Computed values

r2SCAN run on Rh (space group Fm3̄m, cubic), Al_Rh + C_i defect complex, 3.36 Å pair in a 108-site cell, 3 host atoms common to both first shells, C–Rh coordination number 6 finished: nearest C–Rh separation = 1.99 Å